Calculated properties

formula & symmetry & functional & bulk modulus [GPa] \\
\hline
Al$_3$AgFeMn & I4/mmm, no. 139 & GGA-PBEsol & 140 \\
AlNi$_2$Sc & P6$_3$/mmc, no. 194 & GGA-PBEsol & 131 \\
RbLi2Bi & R3m & GGA-PBEsol & 15 \\
Ga$_3$PtY$_2$ & Cm, no. 8 & GGA-PBEsol & 100 \\